Calculated properties

transfer of one oxygen atom from adsorbed PtO(acac) to the Pt(111) surface to leave adsorbed Pt(acac), acac: acetylacetonate | harmonic transition-state theory on RPBE//rev-vdW-DF2 | log10 of the forward rate constant in s⁻¹ (200 °C) 12.8 | log10 of the forward rate constant in s⁻¹ (300 °C) 13.0 | log10 of the forward rate constant in s⁻¹ (400 °C) 13.1 | log10 of the backward rate constant in s⁻¹ (300 °C, per site at unit coverages) 5.9